Calculated properties

| Compound | Case | Method | Shortest H–Rh bond length between adsorbate and surface [Å] | Shortest O–Rh bond length between adsorbate and surface [Å] | Maximum C–C bond distance in the adsorbate [Å] | Carbon–oxygen bond length in the adsorbate [Å] |
|---|---|---|---|---|---|---|
| F-precovered Rh(111) (9.9 F per nm²) with adsorbed CH3CH(CH3)OH | 1.01 nm² cell | rev-vdW-DF2 | 2.01 | 2.08 | 1.52 | 1.48 |